Calculated properties

Task: estimate the optB88-vdW result for a neutral Ni-on-Co antisite in CoPtNi3Al3 [P4mm] (32-atom cell, from the pure elements) (remark: doubtful: it includes the strain energy of another functional's geometry).
Answer: ΔEf 0.0 eV